Simulation summary

formula & symmetry & method & result \\
\hline
Cd3(SeO3)2Cl2 & C2/m & r2SCAN & mean Bader basin volume (Cd) 15.8 Å³; mean Bader basin volume (Se) 15.7 Å³; mean Bader basin volume (Cl) 30.1 Å³; mean Bader basin volume (O) 14.5 Å³ \\
Ba3Zn2In4 & C2/m & r2SCAN & mean Bader basin volume (Ba) 29.2 Å³; mean Bader basin volume (Zn) 27.7 Å³; mean Bader basin volume (In) 34.7 Å³ \\
BaMo6Se6 & P-6 & r2SCAN & mean Bader basin volume (Ba) 26.7 Å³; mean Bader basin volume (Mo) 14.7 Å³; mean Bader basin volume (Se) 31.9 Å³ \\
HfRhPdZn & F-43m & r2SCAN & mean Bader basin volume (Hf) 12.5 Å³; mean Bader basin volume (Rh) 19.2 Å³; mean Bader basin volume (Pd) 18.2 Å³; mean Bader basin volume (Zn) 12.4 Å³ \\
La2Cu4InAl3 & P-4m2 & r2SCAN & mean Bader basin volume (La) 22.5 Å³; mean Bader basin volume (Cu) 21.5 Å³; mean Bader basin volume (In) 22.5 Å³; mean Bader basin volume (Al) 13.6 Å³ \\
CuBSe2 & C2/m & r2SCAN & mean Bader basin volume (Cu) 13.5 Å³; mean Bader basin volume (B) 7.1 Å³; mean Bader basin volume (Se) 26.8 Å³ \\
Ca5Co2N6 & C2/c & r2SCAN & mean Bader basin volume (Ca) 12.9 Å³; mean Bader basin volume (Co) 9.6 Å³; mean Bader basin volume (N) 17.2 Å³ \\
Ba2Ge2Te5 & Pna21 & r2SCAN+rVV10 & mean Bader basin volume (Ba) 28.6 Å³; mean Bader basin volume (Ge) 19.9 Å³; mean Bader basin volume (Te) 42.4 Å³ \\